Within MACE-MPA-0 (machine-learned potential), double perovskite Ba2ScTaO6 is found to have a cell volume per atom of 14.4 Å³/atom.
AgPbBrCl2 (space group Pm) was studied in DFT (r2SCAN), where its maximum zone-centre vibrational frequency of the computational cell equals 208.3 cm-1 and its energy of mixing ΔE_mix (reference states: AgPbBr3 and AgPbCl3, both in space group Pm) equals -0.042 meV per atom.
intermetallic Al4Pb (space group I4/m, No. 87) was studied in DFT-PBEsol, where its lowest q = 0 optical phonon frequency ν_opt (minus sign if imaginary) equals 94.40 cm-1.
In3Al2P2Sb3 (space group R3m) (+1.5% biaxial strain in the (0001) plane) was studied in SevenNet-0 (machine-learned potential) (remark: without LO-TO splitting), where its ω_max(Γ) equals 415 cm-1.
Within vdW-DF-cx, Cd3S2Se (space group R3m, No. 160) is found to have a calculated band gap of 0.68 eV.
ScTaO4 (scandium orthotantalate) (space group C2/c, No. 15) ((001)-plane biaxial strain: -1.2%) was studied in hybrid DFT (HSE06), where its calculated band gap equals 5.46 eV.
intermetallic Li2CdIn (space group F-43m, No. 216) was studied in DFT (r2SCAN), where its electron-phonon resistivity at 300 K equals 8.2 μΩ cm.
Within WC, the rubidium silver rhodium fluoride RbAg2RhF6 (space group R-3, No. 148) ((11-20)-plane biaxial strain: +1.6%) is found to have a strain energy of 1.170 meV per atom and a direction-averaged in-plane stress σip (positive for tension) of 0.671 GPa.
Within r2SCAN+SOC, the hafnium niobium tantalum nitride HfNb2TaN4 (space group P3m1, No. 156) is found to have a near-Fermi-level density of states (DOS, window half-width ≈ 0.2 eV) of 0.193 states/eV per atom.
2H-silver aluminum oxide ((11-20)-plane biaxial strain: -1.5%) was studied in DFT-PBEsol, where its lowest q = 0 optical phonon frequency ν_opt (minus sign if imaginary) equals 40.31 cm-1, its average ε∞ equals 6.013 and its static refractive index n(0) averaged over directions equals 2.452.
the lutetium tungsten oxide Lu2WO6 (space group I-42m, No. 121) was studied in DFT-PBEsol, where its electron effective mass m* equals 2.31 mₑ.
Within GFN1-xTB (tight binding), W3S5Te (space group Cm, No. 8) (remark: doubtful: it relaxed to a cell whose proportions differ from the given one's by over 8%) is found to have a calculated band gap of 1.15 eV.
Sc3As2Se (space group Immm, No. 71) was studied in r2SCAN+SOC, where its E_f equals -1.75 eV per atom.
Within PBE0, NiGa2S4 (nickel thiogallate) (space group C2/m, No. 12) (-3% [010] uniaxial strain) is found to have a magnetization M of 0.00 μB per atom.
intermetallic Al5Sn (space group Cmmm, No. 65) (in the Al5Ge lattice) was studied in DFT-PBEsol, where its electron-phonon resistivity at 300 K equals 3.7 μΩ cm.
ZnSnF6 (zinc hexafluorostannate) (space group P312, No. 149) was studied in DFT-PBEsol, where its static εr equals 6.5.